1. monoclinic ZnPdBaAs2 (C2/m, no. 12), ε_biax = +2.4% in the (001) plane, all other strains zero: PW91 density of states within about 0.2 eV of the Fermi level 0.486 states/eV per atom
2. rhombohedral Cd (R-3m, no. 166): PW91 density of states within about 0.2 eV of the Fermi level 0.356 states/eV per atom, energy relative to the hcp structure 11.49 meV/atom
3. tetragonal AlCuCo (I4mm, no. 107): LDA (remark: doubtful) density of states within about 0.2 eV of the Fermi level 0.462 states/eV per atom
4. hexagonal Li6CS (P-6m2, no. 187), -1.5% (0001) biaxial strain: PBE density of states within about 0.2 eV of the Fermi level 0.109 states/eV per atom, energy relative to the unstrained cell 2.362 meV/atom, mean in-plane stress, positive in tension -1.900 GPa
5. K2ZrMoO6 (P4/mmm): r2SCAN density of states within about 0.2 eV of the Fermi level 0.105 states/eV per atom
6. hexagonal BiMg (P-6m2, no. 187): RPBE density of states within about 0.2 eV of the Fermi level 0.520 states/eV per atom, mean Fermi velocity 10.20 10⁵ m/s
7. C15 Mo2Zr (Fd-3m, no. 227), +0.8% [110] uniaxial strain: PBEsol density of states within about 0.2 eV of the Fermi level 0.546 states/eV per atom, energy relative to the unstrained cell 0.598 meV/atom, uniaxial stress, positive in tension 1.393 GPa
8. TiTaNbRu3 (Amm2), -3.6% biaxial strain in the (010) plane, other dimensions held: PBEsol density of states within about 0.2 eV of the Fermi level 0.741 states/eV per atom, energy relative to the unstrained cell 78.37 meV/atom, mean in-plane stress, positive in tension -24.58 GPa
9. rhombohedral AgCo (R-3m, no. 166), +1.5% [0001] uniaxial strain: PBEsol density of states within about 0.2 eV of the Fermi level 1.114 states/eV per atom, mean Fermi velocity 3.259 10⁵ m/s, spin polarisation near the Fermi level -73.56 %, largest spin moment on one atom 1.756 μB, energy relative to the unstrained cell 1.839 meV/atom, uniaxial stress, positive in tension 2.941 GPa
10. tetragonal Si3C (P-4m2, no. 115), +2.4% (001) biaxial strain: WC density of states within about 0.2 eV of the Fermi level 0.081 states/eV per atom
11. tetragonal Al5CoW2 (P4/mmm, no. 123), [100] axis strained by +1.5%, remaining dimensions unchanged: LAK density of states within about 0.2 eV of the Fermi level 0.259 states/eV per atom, spin polarisation near the Fermi level -62.11 %, largest spin moment on one atom 1.860 μB
12. zinc-blende BiGa, -0.8% [001] uniaxial strain: PBEsol (remark: doubtful: the k-mesh, or the interpolation on it, may be too coarse) density of states within about 0.2 eV of the Fermi level 0.109 states/eV per atom
13. Heusler Co2VSi: AM05 density of states within about 0.2 eV of the Fermi level 1.252 states/eV per atom, mean Fermi velocity 1.810 10⁵ m/s, spin polarisation near the Fermi level -5.85 %, largest spin moment on one atom 0.873 μB
14. trigonal FeCuSe2 (P3m1, no. 156), -1.5% (0001) biaxial strain: PBE density of states within about 0.2 eV of the Fermi level 1.010 states/eV per atom, mean Fermi velocity 2.108 10⁵ m/s, spin polarisation near the Fermi level -32.58 %, largest spin moment on one atom 3.088 μB, energy relative to the unstrained cell 2.195 meV/atom, mean in-plane stress, positive in tension -1.074 GPa
15. hexagonal Co6WNb (P-6m2, no. 187): r2SCAN density of states within about 0.2 eV of the Fermi level 0.455 states/eV per atom, spin polarisation near the Fermi level -26.07 %, largest spin moment on one atom 0.754 μB
16. rhombohedral RuNi (R-3m, no. 166), +2.4% (0001) biaxial strain: r2SCAN density of states within about 0.2 eV of the Fermi level 1.451 states/eV per atom, mean Fermi velocity 3.146 10⁵ m/s, energy relative to the unstrained cell 23.41 meV/atom, mean in-plane stress, positive in tension 12.29 GPa